Computed values

According to GAM, Ga4In6AsP5Sb4 (space group C2) has an excess enthalpy over a mechanical mixture of I-4m2 In3Ga2As3Sb2 and I-4m2 In3Ga2P3Sb2 of 4.491 meV per atom.